DFT results

At the DFT-HSE06 level, Pt substituting for Ir in MgIrZn2 in I4/mmm (1 in 9) shows a substitution energy E$_{sub}$ of -1.07 eV.
According to r2SCAN+D3(BJ)+SOC, an Al-on-Cd substitution (site 3 of 3) in Cd$_3$HgZn$_4$S$_8$ in Pm, No. 6 (1/6 substitution) has a substitution energy E$_{sub}$ of -0.28 eV.
At the rSCAN level, an Ir-on-Ge substitution in hexagonal germanium dioxide (1/9 substitution) (remark: doubtful: it includes the strain energy of another functional's geometry) shows a substitution energy E$_{sub}$ of 6.14 eV.
According to DFT-r2SCAN, a Ta-on-W substitution in WZnAl$_2$ in I$\bar{4}$m2, No. 119 (1/9 substitution) has a substitution energy E$_{sub}$ of -0.26 eV.